Task: estimate the PET-OMat-S (machine-learned potential) result for Ag2ZrP2 in P-3m1.
Answer: shear modulus (Hill average) 43.99 GPa, Young's modulus (Hill average) 115.3 GPa, elastic constant C11 173.1 GPa, elastic constant C12 78.90 GPa, elastic constant C13 75.74 GPa and elastic constant C33 120.5 GPa

Q: What does PBEsol give for wurtzite ZnTe in P63mc (+1.2% biaxial strain in the (0001) plane)?
A: The energy relative to the unstrained cell is 1.963 meV/atom and the mean in-plane stress, positive in tension is 1.236 GPa.